Calculated properties

normandite (TiMnCaNaSi2O8F); Boltzmann equation in r2SCAN+U; κC/(κP + κC) at T = 300 K (r2SCAN+U phonon BTE) 41.00 %; mean relative phonon linewidth at 300 K (r2SCAN+U) 5.3 %
Ni2Te3O8 (space group C2/c, monoclinic); Boltzmann equation in r2SCAN+U; κC/(κP + κC) at T = 300 K (r2SCAN+U phonon BTE) 10.07 %; r2SCAN+U BTE mode-averaged phonon linewidth normalized by frequency at 300 K 2.22 %
tetragonal copper chromite (space group I41/amd, tetragonal); Boltzmann equation in r2SCAN+U; κC/(κP + κC) at T = 300 K (r2SCAN+U phonon BTE) 7.25 %; r2SCAN+U BTE mode-averaged phonon linewidth normalized by frequency at 300 K 2.47 %
Fe8MnZn3O16 (space group P-4m2, tetragonal); Boltzmann equation in r2SCAN+U; κC/(κP + κC) at T = 300 K (r2SCAN+U phonon BTE) 3.28 %; r2SCAN+U BTE mode-averaged phonon linewidth normalized by frequency at 300 K 1.92 %
Fe3MnCa4O10 (space group P21/c, monoclinic); Boltzmann equation in r2SCAN+U; κC/(κP + κC) at T = 300 K (r2SCAN+U phonon BTE) 20.20 %; r2SCAN+U BTE mode-averaged phonon linewidth normalized by frequency at 300 K 2.87 %
WFeMn2O6 (space group P1, triclinic); Boltzmann equation in r2SCAN+U; κC/(κP + κC) at T = 300 K (r2SCAN+U phonon BTE) 14.35 %; r2SCAN+U BTE mode-averaged phonon linewidth normalized by frequency at 300 K 4.14 %
NiNa3O3 (space group P-1, triclinic); Boltzmann equation in r2SCAN+U; κC/(κP + κC) at T = 300 K (r2SCAN+U phonon BTE) 17.31 %; r2SCAN+U BTE mode-averaged phonon linewidth normalized by frequency at 300 K 3.95 %
Cu4O9P2 (space group Pnma, orthorhombic); Boltzmann equation in r2SCAN+U; κC/(κP + κC) at T = 300 K (r2SCAN+U phonon BTE) 23.65 %; r2SCAN+U BTE mode-averaged phonon linewidth normalized by frequency at 300 K 4.20 %
NaMnC2O6 (space group P-1, triclinic); Boltzmann equation in r2SCAN+U; κC/(κP + κC) at T = 300 K (r2SCAN+U phonon BTE) 5.62 %; r2SCAN+U BTE mode-averaged phonon linewidth normalized by frequency at 300 K 1.94 %
Ba2V3O9 (space group P21); Boltzmann equation in r2SCAN+U; κC/(κP + κC) at T = 300 K (r2SCAN+U phonon BTE) 41.92 %; mean relative phonon linewidth at 300 K (r2SCAN+U) 5.2 %
rutile iron(II) fluoride (space group P42/mnm, tetragonal); Boltzmann equation in r2SCAN+U; κC/(κP + κC) at T = 300 K (r2SCAN+U phonon BTE) 3.08 %; mean relative phonon linewidth at 300 K (r2SCAN+U) 2.6 %
barium cobalt tantalate (space group P-3m1, trigonal); Boltzmann equation in r2SCAN+U; κC/(κP + κC) at T = 300 K (r2SCAN+U phonon BTE) 7.61 %; r2SCAN+U BTE mode-averaged phonon linewidth normalized by frequency at 300 K 1.67 %